First-principles data

InGa3P3Sb in Cm was studied in r2SCAN meta-GGA, where its V/N equals 24 Å^3/atom.

Within DFT (PBEsol), SrCa2Te3 in Immm is found to have a V/N of 33 Å^3/atom.

Within MACE-MPA-0 (machine-learned potential), Sc4GaGeC2 in P-6m2 is found to have a V/N of 17 Å^3/atom.

Within PET-OMat-S (machine-learned potential), GaAl3N2As2 in Cmm2 is found to have a V/N of 16 Å^3/atom.

Within DFT-LDA, NbCo2Ni2Ag in Imm2 (remark: doubtful) is found to have a V/N of 12 Å^3/atom.

KAgReBr6 in P312 was studied in MACE-MPA-0 (machine-learned potential), where its V/N equals 36 Å^3/atom.

Rb2SrSn2Se4 in C2/m was studied in DFT (PBEsol), where its V/N equals 32 Å^3/atom.

In2BiTe in Cmcm was studied in PET-OMat-S (machine-learned potential), where its V/N equals 34 Å^3/atom.